| formula | space group | system | functional | remark | result |
|---|---|---|---|---|---|
| amorphous SiO₂ bearing 1.4 free OH groups per nm² | - | top Si atom (originally bonded to 4 O) carrying 3 HCOO (the surface has 3 H on its O atoms), 1.45 nm² surface cell | r2SCAN+rVV10 | a state is an ion pair, not a neutral adsorbed molecule; a state may be metastable; another Si also takes a fifth neighbour, which the equation doesn't show; one patch of a glass that a learned potential made; the site is in a strained three-membered ring; the surface is metastable, as it has a lower form | outward relaxation of the Si atom 1.14 Å; Nb(Si–surface), remaining 0 |
| gas-phase abstraction pathway from Ga(CH₃)₃ + NH₂ to Ga(CH₂)(CH₃)₂ + NH₃ | - | - | CCSD(T)//ωB97X-D3(BJ) | the same calculation in ωB97M-V missed its lab check on activation energies; its basis overbinds saddles with such heavy atoms, so the barrier is probably too low | 298 K activation enthalpy for the doublet channel measured from the separated-reactant asymptote 12.7 kJ/mol |
| a-SiOₓ (x = 1.75, Si₄₀O₇₀ model) | - | reaction Si-O + HCl → Si-Cl + H-O of one molecule with one Si-O bond, at one 1.64 Å bond picked for a low product, with the attacked Si bonded to 3 O and 1 Si, and the leaving O to 2 Si at an angle of 139° to the bond | r2SCAN on r2SCAN+rVV10 geometries | barely checked against measurements; the glass is a bond-switching model; probably about 0.2 eV too low, to judge by coupled cluster on molecules | TS energy (relative to the isolated molecule and bare glass) 1.42 eV; barrier height from the molecule's lowest-energy configuration adjacent to the bond 0.49 eV |
| hydroxylated wurtzite ZnO(0001), with 5.6 bridging OH per nm² | - | surface O atom (bonded to H and Zn, and to Sn of the adsorbate; donating an H bond to O; 0.6 Å above the adsorbate-free surface's top heavy atom) beside the adsorbed product of the step O-H* + SnMe(NMe2)3 → O-SnMe(NMe2)2* + HNMe2, coverage 0.92 per nm² | r2SCAN ΔSCF on r2SCAN+rVV10 geometries | its lab check passed, but had no case like this; the slab has an unscreened polarization field; the slab's own field lowers the top's lines by roughly 0.2 eV against the substrate's; the product may have lower forms | binding energy Eb of the oxygen 1s level with respect to the vacuum level of the surface without adsorbates (calibrated to one measured line) 534.45 eV; XPS chemical shift of O 1s from the substrate component 1.17 eV; initial-state component of the O 1s binding energy shift with respect to the substrate line 0.28 eV |
| aminated monoclinic HfO₂(001) with 3.8 × 10¹⁴ cm⁻² bridging NH₂ and 3.8 × 10¹⁴ cm⁻² bridging OH | - | F atom (in F2N; bonded to N; F-N 1.44 Å) of reacted NF3 (split into F2N (on N) and F (on Hf)), θ = 0.95 nm⁻² | PBEsol ΔSCF on r2SCAN+rVV10 geometries | not checked against measurements; the surface is metastable, as it has a lower form; other products may be lower; less sure, as electrons probably drifted into a level that the hole pulls down | F 1s XPS chemical shift referenced to the F atom bonded to N in the free NF₃ molecule -3.61 eV |
| wurtzite gallium nitride | P6₃mc | Fe_{Ga}-Nᵢ complex, total magnetization (μB): 4 for q = +2, 3 for q = +1 | HSE06 hybrid DFT | may be a broken-symmetry spin state | (2+/1+) defect level above the top of the valence band 0.29 eV; (2+/1+) defect level below the bottom of the conduction band 2.92 eV |
| solid Mn(C17H23)2 (C17H23 has SMILES CC(C)(C)c1c[c-](C(C)(C)C)c2ccccc12) | - | crystal of discrete molecules packed in P21/c, 4 f.u. in the primitive cell | r2SCAN-D4//rev-vdW-DF2 | the same calculation in rev-vdW-DF2 missed its lab check on differences between like compounds | electronic energy change on sublimation (no vibrational terms) 141.1 kJ/mol; sublimation enthalpy at 298 K from the static energy with a −2RT correction 136.2 kJ/mol; DFT-D4 dispersion term in the electronic sublimation energy 105.9 kJ/mol |
| a-InGaZnO (In:Ga:Zn = 1:1:4) | - | O atom (bonded to 1 Ga and 3 Zn; 3.11 Å from the defect) at an O vacancy (charge 0; the missing O was bonded to 2 Ga and 2 Zn; nearest metals Ga at 1.5 Å, Ga at 1.6 Å, Zn at 2.5 Å, Zn at 2.8 Å and Zn at 3.3 Å) | r2SCAN meta-GGA | such values missed their lab check; a learned potential made the glass; includes a lasting rearrangement of the glass | nuclear quadrupole coupling constant C_Q of ¹⁷O -2.19 MHz; quadrupole asymmetry parameter η 0.76 |
| monolayer of WSe2 | - | one impact of a neutral 50 eV Ar atom, incident along the normal, aimed at a point 0.1 Å from the middle of the widest gap between the top atoms, on a line that passes 1.81 Å from Se at the top and 1.94 Å from Se at the top, slab at 0 K, at the moment of the greatest force on the projectile | r2SCAN+rVV10 on r2SCAN geometries | not checked against measurements; one trajectory, not a mean | potential energy relative to the slab at rest and the projectile at infinity 14.75 eV |
| a bilayer of H-WSeTe (Te-W-Se from the bottom) on H-WSeTe (Se-W-Te from the bottom) in AbA CbC stacking | - | sites lettered from the bottom, anions in capitals | r2SCAN+rVV10 | not checked against measurements | stacking energy relative to AbA BaB 42.91 meV per unit cell; vertical distance between the nearest atomic planes of adjacent layers 3.853 Å; in-plane rigid-layer mode frequency 5.9 1/cm; rigid-layer compressional mode frequency 20.5 1/cm |
| the reaction AlH2Br* → AlH2* + Br* on W(110) | - | - | rev-vdW-DF2 | - | Al-Br bond length in the transition state (breaking bond) 2.99 Å; imaginary frequency of the transition state (magnitude, rigid slab) 100 1/cm; q_Bader(ads) at the TS -0.42 e; ΔZPE‡ (forward) -0.06 eV |
| the aqueous cleavage of the Si-P bond of SiF3-PH2 (a cluster model of phosphorus-doped silicon) by water | - | 3 further explicit waters, in pure water, associative path | PBE0-D3(BJ)/SMD//B3LYP-D4 | this method missed its lab check; no saddle was found, so a constrained structure stands in for it | Gibbs free energy of the first transition state (Si-O bond formation) relative to the separated reactants at 25 °C 26.6 kJ/mol; free energy ΔG at 25 °C of transition state 4 (formation of the Si-O bond) relative to the free reactants 16.1 kJ/mol |
| transition state of the gas-phase ligand exchange Ir(Me-amd)(CO)2 + Al(CH3)3 → Ir(CH3)(CO)2 + Al(Me-amd)(CH3)2 | - | singlet path, step 1 of 2; Me-amd: N,N'-dimethylacetamidinate | ωB97X-D3(BJ) | - | imag. freq. (abs. value) 94 1/cm; Hirshfeld group charge Q of the atoms originating from the first reactant 0.19 e |
| the aqueous oxidation of the Ge-Ge bond of Ge(GeH3)3-GeH3 (a cluster model of germanium) by H2O2 with F⁻ | - | 3 further explicit waters, etchant at 1 mol/L, its parts already together, one-step oxidation | r2SCAN-D4/SMD//B3LYP-D4 | this method missed its lab check; ωB97M-V's barriers for Ge and SiGe are far above those from measured etch rates | activation free energy at 25 °C (largest rise from the reactants or any earlier minimum) 121.8 kJ/mol; lg(k/s⁻¹) per bond from Eyring theory at 25 °C and c(preassociated etchant) = 1 mol/L -8.5 |
| Cu | Fm-3m | cleavage through a sheet of Hf on Cu sites in the (100) plane, 3.92 Hf per nm² or 1 per 4 primitive cells of the plane, neutral cell, cut between atomic planes 1.79 Å apart | r2SCAN meta-GGA | not checked against measurements | change in rigid work of separation per Hf atom relative to the pure crystal 0.29 eV; maximum traction under rigid separation 23.8 GPa; relative change in peak traction with respect to the pure crystal 1.3 % |
| (2×1)-reconstructed Si(100) surface with each dimer capped by one NH₂ and one H and all NH₂ on the same side of the row | - | gain peak (mostly the antisymmetric N-H stretch of weakly hydrogen-bonded NH2 bonded to Si) in the infrared difference spectrum (after less before, reacting groups only, field normal to the surface, 20 cm-1 line width) of the step N-H* + SiMe3(NMe2) → N-SiMe3* + HNMe2, cell area 1.2 nm² | r2SCAN+rVV10 | not checked against measurements; the product may have lower forms | IR intensity gained per cell (single-line equivalent at equal height) 3.8 km/mol |